{"compound": "otherwise clean Si(001)-2×1", "system": "reaction BH* → B* + H* (decomposition of an adsorbed fragment; the group's H moves to a surface Si atom that is two bonds from its site) bridging the two atoms of one dimer (Si and Si), 2.36 nm² cell", "method": "transition-state theory on rev-vdW-DF2//r²SCAN+rVV10", "remark": "r2SCAN+rVV10 missed its lab check on barriers", "decadic logarithm of the kinetic constant for passing over the barrier, k in s⁻¹, at 400 °C": 1.3, "decadic logarithm of the kinetic constant for passing over the barrier, k in s⁻¹, at 600 °C": 4.0, "decadic logarithm of the kinetic constant for passing over the barrier, k in s⁻¹, at 800 °C": 5.7, "decadic logarithm of the kinetic constant for passing over the barrier, k in s⁻¹, at 1000 °C": 6.9}
{"compound": "OH-terminated α-cristobalite SiO₂(101), 4.9 single SiOH/nm²", "system": "reaction O-H* + SiMe3(NHSiMe3) → O-SiMe3* + SiMe3(NH2) (first ligand exchange), 1.63 nm² supercell", "method": "transition-state theory on HSE06-D3(BJ)//r²SCAN+rVV10", "remark": "r2SCAN+rVV10 missed its lab check on barriers", "log10(k/s⁻¹) from the adsorbed state at 100 °C": -0.3, "log10(k/s⁻¹) from the adsorbed state at 200 °C": 2.3, "log10(k/s⁻¹) from the adsorbed state at 300 °C": 4.0, "log10(k/s⁻¹) from the adsorbed state at 400 °C": 5.2}
{"compound": "TiN(100) surface without adsorbates", "system": "reaction MoO2Cl2 → MoO2Cl* + Cl* (dissociative adsorption), 1.16 nm² supercell", "method": "transition-state theory on rev-vdW-DF2//r²SCAN+rVV10", "remark": "r2SCAN+rVV10 missed its lab check on barriers", "log10(k/s⁻¹) from the adsorbed state at 100 °C": 0.9, "log10(k/s⁻¹) from the adsorbed state at 200 °C": 3.4, "log10(k/s⁻¹) from the adsorbed state at 300 °C": 5.0, "log10(k/s⁻¹) from the adsorbed state at 400 °C": 6.1}
{"compound": "NiAl(110) with 4.3 Cl per nm² on its terrace", "system": "etch step *AlCl2 + *Cl → AlCl3(g) (the Al is an adatom, and takes Cl from the terrace), 0.92 nm² cell", "method": "transition-state theory on rev-vdW-DF2//r²SCAN+rVV10", "remark": "not checked against measurements; the products lie above the transition state", "decimal logarithm of the rate constant for surmounting the barrier (s⁻¹) at T = 25 °C": 8.3, "decimal logarithm of the rate constant for surmounting the barrier (s⁻¹) at T = 250 °C": 10.2, "decimal logarithm of the rate constant for surmounting the barrier (s⁻¹) at T = 600 °C": 11.2}
{"compound": "pristine wurtzite ZnO(101̄0)", "system": "reaction MoO2Cl* → MoO2* + Cl* (further dissociation; following MoO2Cl2 → MoO2Cl* + Cl*; the grafted Mo is bonded to two O of the surface), 1.34 nm² supercell", "method": "transition-state theory on rev-vdW-DF2//r²SCAN+rVV10", "remark": "not checked against measurements", "decadic logarithm of the kinetic constant for passing over the barrier, k in s⁻¹, at 100 °C": 7.4, "decadic logarithm of the kinetic constant for passing over the barrier, k in s⁻¹, at 200 °C": 8.6, "decadic logarithm of the kinetic constant for passing over the barrier, k in s⁻¹, at 300 °C": 9.5, "decadic logarithm of the kinetic constant for passing over the barrier, k in s⁻¹, at 400 °C": 10.0}
{"compound": "bare hexagonal La2O3(0001)", "system": "reaction HfCl4 → HfCl3* + Cl* (dissociative adsorption), 1.20 nm² supercell", "method": "transition-state theory on rev-vdW-DF2//r²SCAN+rVV10", "remark": "r2SCAN+rVV10 missed its lab check on barriers; a lower path may exist; the saddle may be that of another motion", "log10(k/s⁻¹) from the adsorbed state at 100 °C": 4.3, "log10(k/s⁻¹) from the adsorbed state at 200 °C": 6.0, "log10(k/s⁻¹) from the adsorbed state at 300 °C": 7.1, "log10(k/s⁻¹) from the adsorbed state at 400 °C": 7.9}
{"compound": "otherwise clean Si(001)-(2×1) with a Ge top layer", "system": "reaction SiHCl2* → SiHCl* + Cl* (decomposition of an adsorbed fragment; the group's Cl moves to a surface Ge atom that is three or more bonds from its site, and its Si atom bonds to a surface Ge atom that is two bonds from its site) at the two atoms of one dimer (Ge-SiHCl2 and Ge-H), 2.36 nm² supercell", "method": "transition-state theory on HSE06-D3(BJ)//r²SCAN+rVV10", "remark": "r2SCAN+rVV10 missed its lab check on barriers; a state with two lone dangling bonds may have a lower, spin-polarized form", "decadic logarithm of the kinetic constant for passing over the barrier, k in s⁻¹, at 400 °C": 5.7, "decadic logarithm of the kinetic constant for passing over the barrier, k in s⁻¹, at 600 °C": 7.2, "decadic logarithm of the kinetic constant for passing over the barrier, k in s⁻¹, at 800 °C": 8.2, "decadic logarithm of the kinetic constant for passing over the barrier, k in s⁻¹, at 1000 °C": 8.8}
{"compound": "otherwise H-covered 4H-SiC(000-1) with bilayer steps", "system": "reaction CH3* + H* → CH4(g) (recombinative desorption) at an atom of a step's edge and a top atom bonded to it (Si-CH3 and C-H), 2.62 nm² cell", "method": "transition-state theory on r²SCAN+rVV10", "remark": "this method missed its lab check on barriers", "decadic logarithm of the kinetic constant for passing over the barrier, k in s⁻¹, at 1100 °C": 1.6, "decadic logarithm of the kinetic constant for passing over the barrier, k in s⁻¹, at 1350 °C": 3.4, "decadic logarithm of the kinetic constant for passing over the barrier, k in s⁻¹, at 1600 °C": 4.8}